Computed values

## interstitial H near the interface of amorphous Al2O3 on amorphous In3GaZn2O8, 0.5 Å into the amorphous In3GaZn2O8 from interface 1, bonded to 1 O at charge +1, bonded to 1 In + 1 Zn at charge -1
TASK results
remark: one site in one model; shallow levels aren't counted; its depth differs with its charge
stable charge q between the valence and conduction band edges of a-In$_3$GaZn$_2$O$_8$: 1 e

## O vacancy near the amorphous HfO$_2$/amorphous In$_3$GaZn$_2$O$_8$ interface, depth in a-In$_3$GaZn$_2$O$_8$ = 6.4 Å, relative to interface 1
HISS results
remark: one site in one model; shallow levels aren't counted; a lower structure may be missing
stable charge q between the valence and conduction band edges of a-In$_3$GaZn$_2$O$_8$: 2 e